Q: What does r2SCAN+rVV10 give for LaYTeS [R3m]?
A: The field gradient Vzz (Te) is 3.59 ×10²¹ V/m², the field gradient's asymmetry (Te) is 0.00, the field gradient Vzz (S) is -1.53 ×10²¹ V/m², the field gradient's asymmetry (S) is 0.00, the quadrupole coupling size (S) is 2.57 MHz and the highest NQR line (S) is 1.29 MHz.

Q: What does DFT (r2SCAN) give for Pd₆Zn₅In [Cmmm]?
A: The volume is 14.5 Å³/atom.

Task: estimate the DFT (r2SCAN) result for Ba₃CaSb₂O₆ [P3̄m1].
Answer: energy of formation -2.39 eV/atom

Task: estimate the DFT (r2SCAN) result for Hf₂CoPdCu₂Al₂ [P4̄m2].
Answer: electrons per atom (filled shells, Cu 3d) 9.7, band centre from the Fermi level (filled shells, Cu 3d) -3.65 eV, electrons per atom (filled shells, Al 3p) 2.6 and band centre from the Fermi level (filled shells, Al 3p) -3.28 eV